DFT results

1. Ni7 Ta1 in C2/m, spin polarisation off: SCAN+rVV10 (remark: doubtful: it includes the strain energy of another functional's geometry) total energy relative to the FM-initialised calculation 20.17 meV per Ni atom
2. Ni2 O6 Sn1 Zr1 in R3, spin polarisation off: SCAN (remark: doubtful: it includes the strain energy of another functional's geometry) total energy relative to the FM-initialised calculation 1504 meV per Ni atom